Calculated properties

NH₂/H-terminated AlN(101̄0) (one NH₂ on each top-layer Al, one H on each top-layer N), C atom (in C5H7O2, which has no bond to the surface; bonded to O and 2 C; one of 2 alike) of reacted acetylacetone (enol) (split into C5H7O2 (with no bond to the surface) and H (on N)), coverage 1.08 per nm²
functional: r2SCAN ΔSCF on r2SCAN+rVV10 geometries
remark: its lab check passed, but had no case like this; other products may be lower
E_B(C 1s) (adsorbate-free surface E_vac = 0, calibrated to one experimental line): 290.75 eV

splitting of chemisorbed CH₃CH(CH₃)NH₂ into adsorbed CH₃CH(CH₃)NH and a hydrogen adatom on Al-terminated NiAl(100)
functional: optB88-vdW//rev-vdW-DF2
remark: not checked against measurements
reaction energy for separately adsorbed reactants and products: -1.07 eV

*RuCl₄ → *RuCl₃ + *Cl on Ru(0001) predosed with aluminum to 13.8 atoms nm⁻², 1.02 nm² cell
functional: harmonic transition-state theory on rev-vdW-DF2
remark: this method missed its lab check on clean surfaces' barriers; may be too fast, as any rise to the separated fragments isn't counted; further bonds break past the saddle
log10(k_1/s⁻¹), forward step, T = 200 °C: 9.5
log10(k_1/s⁻¹), forward step, T = 300 °C: 10.2
log10(k_1/s⁻¹), forward step, T = 400 °C: 10.6
common logarithm of the reaction probability per molecule striking the surface from the gas at 300 °C: 0.0

non-crystalline InGaZnO₄ formed by cooling at 3 kelvin per picosecond, Ga atom (bonded to 4 O; 3.54 Å from the defect) at an O vacancy holding one H (charge +1; as H on metal; the missing O was bonded to 1 In, 1 Ga and 1 Zn; nearest metals Ga at 1.9 Å, Zn at 1.9 Å, In at 2.2 Å, Ga at 3.5 Å and Ga at 3.5 Å)
functional: LAK on r2SCAN geometries
remark: such values missed their lab check; a learned potential made the glass
quadrupole interaction constant C_Q of the ⁷¹Ga nucleus: 14.5 MHz

gas-phase dissociative ionization e⁻ + Fe(C2Me2)(CO)4 → Fe(C2Me2)(CO)3⁺ + CO + 2 e⁻, C2Me2: 2-butyne
functional: ωB97M-V//ωB97X-D3(BJ)
remark: not checked against measurements; far from the other functionals; the double hybrid and the other functionals disagree; a ground state's spin is unsure
thermochemical onset at 0 K: 7.27 eV

InN (P63mc) with Ge on 1.39% of the In sites (4.5×10²⁰ cm⁻³), periodic array of neutral dopants, at the undoped r2SCAN lattice, no spin-orbit coupling
functional: TASK on r2SCAN geometries
remark: not checked against measurements
ε_F − ε_c for the undoped host with a jellium background at matched electron concentration: 1.181 eV

reaction Sc(MeCp)3(g) + 3/2 [AlCl3]2(g) + 3 H2(g) → Al3Sc(s) + 3 cyclo[C(CH2)CHCHCHCH](g) + 9 HCl(g)
functional: CCSD(T) with measured sublimation enthalpies and rev-vdW-DF2's formation energy of the solid
Δ_rH(298 K): 16.74 eV

non-crystalline In-Ga oxide of metal composition In:Ga = 1:2, In atom (with a share of the trapped electrons; neighbours O at 2.09, 2.14 and 2.22 Å; nearest metal In at 2.83 Å; 1.82 Å from the defect) at an O vacancy holding one H (charge -1; as H on metal; the missing O was bonded to 2 In and 2 Ga; nearest metals In at 1.8 Å, Ga at 2.0 Å, In at 2.1 Å, Ga at 2.5 Å and Ga at 3.7 Å)
functional: DFT-r2SCAN
remark: not checked against measurements; a learned potential made the glass; metals trap two of the electrons, and in HSE06 such forms are almost never as stable as charge +1; without the cell's charged background, about 0.2 eV higher per unit of positive charge; with the core hole its sign may differ
ΔE_B(In 1s, initial state) with respect to the pristine-film In average: -0.01 eV
initial-state contribution to the In 1s binding energy shift, referenced to the same atom with no defect present: -0.28 eV

Al(acac)(CH₃)₂* → Al(CH₃)₂* + acac* on Co(0001), acac: acetylacetonate
functional: RPBE//rev-vdW-DF2
remark: a lower path, on which other bonds change too, may exist; only an estimate, as no saddle converged; further bonds break past the saddle
E_a,app (from the gas-phase reactant): 2.87 eV

rearranged form of amorphous HfO2 with F, then modified (O replaced by 2 F: 0.8 per nm²), recoil ejection of HfF from the surface, kick along the outward normal to the group HfF as a whole, which has 2 Hf-O and 5 Hf-F bonds to the surface and whose Hf lies 1.77 Å below the highest atom, 1.19 nm² cell at 0 K, one trajectory after a recoil of 16.41 eV, the departing fragment being the kicked atoms with any ligands that hung on them, less any that have broken away
functional: r2SCAN molecular dynamics
remark: may be off, as the trajectory didn't conserve energy well; a learned potential made the glass
height gained by the departing fragment at t = 136.73 fs: 3.51 Å
height gained by the departing fragment at t = 163.44 fs: 4.01 Å
height gained by the departing fragment at t = 189.04 fs: 4.55 Å
height gained by the departing fragment at t = 213.04 fs: 5.05 Å

SiO₂(101) (α-cristobalite, single SiOH: 4.9 nm⁻²), Si atom (in a molecule with no bond to the surface; bonded to 2 O and 2 C) of intact adsorbed SiMe2(OMe)2, coverage 0.61 per nm²
functional: r2SCAN on r2SCAN+rVV10 geometries
atoms-in-molecules (AIM) charge on Si in the ground state: 2.99 e
net Bader charge of the core-ionized silicon atom, core-hole charge included: 2.56 e
adsorbate Bader electron gain in the core-hole state (overstates charge transfer): 0.06

CdTe, tellurium–cadmium divacancy, charge +2
functional: DFT-r2SCAN
remark: such values missed their lab check, which had only other elements
initial-state Te 3d core-level binding-energy shift relative to the perfect crystal, averaged over 2 atoms 3.1 Å from the defect center: 0.95 eV
initial-state chemical shift of the tellurium 3d binding energy for one atom 3.3 Å from the centre of the defect, referenced to the perfect lattice: -0.08 eV
initial-state Cd 3d core-level binding-energy shift relative to the perfect crystal, averaged over 3 atoms 4.2 Å from the defect center: 0.85 eV
mean Cd 3d BE shift vs. defect-free bulk in the initial-state approximation (2 atoms 4.8 Å from the defect centre, lower-valued of 2 groups at this distance): 0.26 eV
average initial-state Cd 3d core-level shift (CLS, binding-energy scale) from pristine bulk for 2 atoms in the shell 4.8 Å from the defect center, higher in value of the shell's 2 environments: 0.42 eV
initial-state Te 3d core-level binding-energy shift relative to the perfect crystal (single atom 4.9 Å from the defect center, lower value of the 2 inequivalent sites at that distance): 0.55 eV

sublimation Cu3(C5BrF6N2)3(s) → Cu3(C5BrF6N2)3(g) (C5BrF6N2 has SMILES FC(F)(F)c1n[n-]c(C(F)(F)F)c1Br), molecular crystal, space group P21/c, 8 formula units per primitive cell, an ordered model of a disordered crystal
functional: r2SCAN-D4//rev-vdW-DF2
remark: the same calculation in rev-vdW-DF2 missed its lab check on differences between like compounds
ΔE_sub (static, no vibrations): 185.4 kJ mol⁻¹
enthalpy of sublimation at 298 K, estimated as the static sublimation energy minus 2RT: 180.4 kJ mol⁻¹
D4 dispersion contribution to the static sublimation energy: 118.7 kJ mol⁻¹

the aqueous oxidation of the Si-Ge bond of SiH3-GeH3 (a cluster model of SiGe) by H2O2 with HF, 3 further explicit waters, etchant at 1 mol/L, its parts already together, an alternative to the lowest path found, one-step oxidation
functional: LC-ωPBE-D3(BJ)/SMD//B3LYP-D4
remark: this method missed its lab check; ωB97M-V's barriers for Ge and SiGe are far above those from measured etch rates
ΔG‡(25 °C, largest rise from reactants or any earlier minimum): 155.2 kJ mol⁻¹

amorphous phase of La₂O₃, reaction La-O + H2 → La-H + H-O of one molecule with one La-O bond, at one 2.41 Å bond picked as typical, with the attacked La bonded to 7 O, and the leaving O to 3 La at angles of 104° and 122° to the bond
functional: transition-state theory on r2SCAN+rVV10
remark: not checked against measurements; a learned potential made the glass; other bonds change too; may be several orders of magnitude too high; the search is unsure in glasses with a metal; the attacked bond doesn't fully break; includes a lasting rearrangement of the glass; the product is barely a minimum; no tunnelling or back reaction
log10 of the number of reactions per bond per second at 25 °C when equilibrated with the gas at 1 bar: -10.4

the gas-phase ion-pair formation e⁻ + Cu(MeCp)2 → Cu(MeCp)⁺ + MeCp⁻ + e⁻
functional: B2GP-PLYP-D3(BJ)//ωB97X-D3(BJ)
remark: not checked against measurements
thermochemical onset at 0 K: 7.34 eV

non-crystalline Ga-Zn oxide of metal composition Ga:Zn = 2:1, O atom (neighbours Ga at 1.78 Å (which has 4 O), Ga at 1.79 Å (4 O)), defect-free, quenched sample 4, 1 eV broadening, energy scale calibrated to ZnO's measured peak
functional: LAK with a full core hole on r2SCAN geometries
remark: such values missed their lab check; a learned potential made the glass
O K-edge absorption onset at a cross section of 0.25 Mb: 531.66 eV
E_centroid (O K-edge XAS, 528–548 eV): 538.54 eV
X-ray absorption peak energy E_p (O K edge, 1st of 4 peaks): 534.2 eV
O K-edge absorption peak energy (2nd of 4 peaks): 537.0 eV
O K-edge XAS peak energy E_peak (3rd of 4): 541.2 eV
O K-edge XAS peak position (4th of 4 peaks): 545.4 eV

alpha-Al₂O₃, silicon at the aluminum position next to nitrogen at the oxygen position, charge -1, spin 1/2, about C1 symmetry, nucleus: O with 3 Al at 1.77 to 1.89 Å, 2.49 Å from the atom with the most spin
functional: DD-PBE0 on HSE06 geometries
remark: this charge is never the stable one
isotropic part of the ¹⁷O hyperfine tensor: -102 MHz
A_dip(¹⁷O) (A∥ = A_iso + 2A_dip): -12.8 MHz
e²qQ/h for ¹⁷O: 3.09 MHz
spin density integrated over the atom's Voronoi cell: 0.099 electrons

cubic diamond (C), substitutional tin impurity next to a substitutional aluminum impurity, in its lowest form at each charge
functional: DFT-r2SCAN
lowest principal value of the defect elastic dipole, q = +1, Fermi energy at the valence-band maximum (expansion positive): 35.3 eV
elastic dipole tensor, middle principal component, q = +1, E_F at VBM, positive if the defect expands the lattice: 78.2 eV
maximum eigenvalue of the elastic dipole tensor P_ij for q = +1 and E_F = E_VBM (positive = expansive): 78.2 eV

a-In–Ga–Zn–O with cation ratio In:Ga:Zn = 1:1:4, Zn atom (bonded to 4 O; 3.77 Å from the defect) at interstitial H (charge +1; as a hydroxyl; nearest metals Zn at 2.3 Å, Ga at 2.6 Å, Ga at 2.7 Å, In at 2.9 Å and Zn at 2.9 Å)
functional: DFT-r2SCAN
remark: such values missed their lab check; a learned potential made the glass
⁶⁷Zn C_Q: -21.0 MHz
asymmetry parameter η of the electric field gradient tensor: 0.50

non-crystalline Ga-Zn oxide of metal composition Ga:Zn = 1:2, O atom (bonded to 1 Ga and 3 Zn; 3.99 Å from the defect) at an O vacancy with one H 2.6 Å away (charge -1; as H on metal; the missing O was bonded to 4 Zn; the metals nearest to the vacant site are Zn at 1.5 Å, Zn at 1.6 Å, Zn at 1.8 Å, Zn at 2.1 Å and Zn at 3.5 Å)
functional: LAK on r2SCAN geometries
remark: such values missed their lab check; a learned potential made the glass; metals trap two of the electrons, and in HSE06 such forms are almost never as stable as charge +1
¹⁷O QCC (C_Q): -2.24 MHz

β-phase Si₃N₄ (0001) surface with areal densities of 6.0 NH₂/nm² and 6.0 NH/nm², band of the N-H stretch of hydrogen-bonded NH2 bonded to Si (the higher in wavenumber of 2 such; one mode per cell) at the reacting site before the step N-H* + N-Hf(NH2)3* → (N)2Hf(NH2)2* + NH3 (earlier: HfCl4 binds at N-H and loses Cl as HCl, then NH3 replaces the grafted group's Cl with NH2, releasing HCl (three times)), 1.5 nm² cell
functional: rev-vdW-DF2
mean bond distance of the stretching bonds: 1.034 Å

GaN, iron at the gallium position next to beryllium at the gallium position, charge 0, spin 3, about C1 symmetry, nucleus: N with 3 Ga at 1.94 Å, 3.83 Å from the atom with the most spin
functional: r2SCAN on HSE06 geometries
remark: a state with opposed spins is lower; not HSE06's ground state
¹⁴N nuclear quadrupole coupling constant: 4.01 MHz
spin density integrated over the atom's Voronoi cell: 0.745 electrons

reaction NiCp(NO)* → Ni(cyclo[CCHCHCHCH])(NO)* + H* on Ni-terminated δ-Ni2Si(100) (axes b < a < c) precovered with 7.6 H per nm², 1.05 nm² cell
functional: harmonic transition-state theory on r2SCAN+rVV10//rev-vdW-DF2
remark: the same calculation in rev-vdW-DF2 missed its lab check on clean surfaces' barriers; the barrier may be too high, as the path starts above the reactants' lowest state; the layer rearranges into a higher form than its reference, and a lower one may exist; may be too fast, as any rise to the separated fragments isn't counted
log10 of the unblocked reaction probability per gas-surface encounter at 300 °C (no blocking by the layer): 0.0